formula, system, method, interatomic distance R(Hf-O) for the bond cleaved during the reaction [Å], Mayer bond order of the Hf–O bond broken in the reaction, interatomic distance R(H-I) for the bond cleaved during the reaction [Å], Mayer bond order of the H–I bond broken in the reaction, Hf-I bond distance (bond that forms during the reaction) [Å], MBO(Hf–I) for the bond formed during the reaction
the product complex of the gas-phase protolysis Hf(CH3O)3I + HI → Hf(CH3O)2I2 + CH3OH, singlet, ωB97X-D3(BJ), 2.31, 0.33, 2.80, 0.04, 2.77, 0.84